DFT results

KGaPH (space group P3m1, #156); PBEsol; static dielectric constant 10
Ca2NbN3 (space group C2/c); PBEsol; static dielectric constant 75
Sr2HfTiO6 (space group I4/m, #87); PBEsol; static dielectric constant 58; vs measured: SrHf0.5Ti0.5O3 (alloy): static permittivity 62.8 (epitaxial film, grown at 750 °C)
Na2ScSbSe4 (space group P2/m); PBEsol (remark: doubtful); static dielectric constant 26
Sc2AsPO6 (space group R3m, #160); SOGGA11; static dielectric constant 15
PbSbO2I (space group Cmcm, #63); PBEsol; static dielectric constant 27
MgAl2SeS3 (space group Cm, #8); PBEsol; static dielectric constant 8
Al2WO6 (space group P-31m); PBEsol; static dielectric constant 23
KRb3Li4Te4 (space group I4mm, #107); PBEsol; static dielectric constant 9
cubic K2SiF6; PBEsol; static dielectric constant 6
Ca3SnPb2Hg3O6Cl6 (space group Cm, #8); PBEsol; static dielectric constant 15
Na2CdBrCl3 (space group Amm2, #38); PBEsol; static dielectric constant 6
K4CuAgSb2 (space group C2/m, #12); PBEsol (remark: doubtful); static dielectric constant 12
Li2Ta5NbO16 (space group Pc, #7); PBEsol; static dielectric constant 30
Cu3VSTe3 (space group R3m, #160); PBEsol (remark: doubtful); static dielectric constant 12
Mg3ZnGe2O8 (space group R-3m, #166); PBEsol; static dielectric constant 10
CaMg2S3 (space group P-3m1, #164); N12; static dielectric constant 15
AgSbO2 (space group P21/m, #11); PBEsol; static dielectric constant 14
KHfO3 (space group C2/m, #12); PBEsol; static dielectric constant 12
Y4Sc2O9 (space group P21/c, #14); PBEsol; static dielectric constant 24
NaCuAgPS4 (space group I-4, #82); PBEsol; static dielectric constant 10
Na4In4As3P (space group P1, #1); PBEsol (remark: doubtful); static dielectric constant 20
Cs2SCl4Br2 (space group I4/mmm); PBEsol; static dielectric constant 8
Ra2ScSbO6 (space group Fm-3m, #225); r2SCAN+D3(BJ); static dielectric constant 19
Cu2ZnSiS2Se2 (space group C2, #5); PBEsol (remark: doubtful); static dielectric constant 11
Al7P4Sb2As (space group P1, #1); PBEsol; static dielectric constant 12
NaZn2AlSeS3 (space group Cm, #8); PBEsol; static dielectric constant 8
MgAl2Se4 (space group I-42m, #121); PBEsol; static dielectric constant 8
MgGePAs (space group I212121, #24); PBEsol (remark: doubtful); static dielectric constant 13
Cd2Zn2S3Se (space group Cm, #8); PBEsol (remark: doubtful); static dielectric constant 10
Lu2VBiO8 (space group I-4, #82); PBEsol; static dielectric constant 29
Pb3ZnSTe3 (space group Amm2, #38); PBEsol (remark: doubtful); static dielectric constant 43